formula, space group, case, method, average U value from linear response theory [eV], mean linear-response V (metal–ligand) [eV], d character of the VBM (PBEsol+U+V) [%]
CaNb3O6, Immm, element: Nb, PBEsol+U+V, 4.11, 1.09, 75